Calculated properties

Task: estimate the r²SCAN result for bismuth rhodium sulfide (BiRh₃S₆) [P3̄1c, trigonal].
Answer: shear modulus 37 GPa and Young's modulus 95 GPa

Task: estimate the r²SCAN result for Tl4RaSe7 [Pmn21].
Answer: shear modulus 7 GPa and Young's modulus 20 GPa

Task: estimate the r²SCAN result for cobalt ruthenium boride (CoRu₂B) [Pnma, orthorhombic].
Answer: shear modulus 100 GPa and Young's modulus 267 GPa

Task: estimate the r²SCAN result for KZr5N6 [R-3m].
Answer: shear modulus 112 GPa and Young's modulus 279 GPa

Q: What does r²SCAN give for ordered Sr₀.₅Ca₀.₅NiH₃ [Fm3̄m, cubic]?
A: The shear modulus is 56 GPa and the Young's modulus is 139 GPa.

Q: What does r²SCAN give for ScPtAl [Pnma]?
A: The shear modulus is 37 GPa and the Young's modulus is 101 GPa.

Q: What does r²SCAN give for niobium technetium nitride (NbTcN) [P4/nmm, tetragonal]?
A: The shear modulus is 166 GPa and the Young's modulus is 424 GPa.

Q: What does r²SCAN give for CoBO₃ [P6₃22, hexagonal]?
A: The shear modulus is 160 GPa and the Young's modulus is 390 GPa.